DFT results

- the gas-phase dissociative ionization e⁻ + TiCl3I → TiCl3 + I⁺ + 2 e⁻: r2SCAN-D4//ωB97X-D3(BJ) (remark: not checked against measurements; includes a large, rough spin-orbit shift) thermodynamic energy threshold E$_{thr}$ at 0 K 13.07 eV